Calculated properties

r2SCAN meta-GGA predicts that monoclinic Cu$_5$Pt$_6$P [C2/m] has an electric field gradient (EFG) V$_{zz}$ at phosphorus nuclei of -2.16 ×10²¹ V/m² and a P-site field-gradient asymmetry parameter of 0.61.